First-principles data

polar orthorhombic (Pca21) HfO2 with In on 6.25% of the cation sites and compensating vacancies on 1.56% of the O sites ((111) film at 0% biaxial strain, one quasi-random Hf30In2O63 cell, single domain, axis 1 the long one and 3 along the polarization as counted from fluorite) was studied in r2SCAN+rVV10 (remark: not checked against measurements), where its C11 equals 390 GPa, its C22 equals 404 GPa, its C33 equals 404 GPa, its C23 equals 135 GPa, its C13 equals 120 GPa and its C12 equals 154 GPa.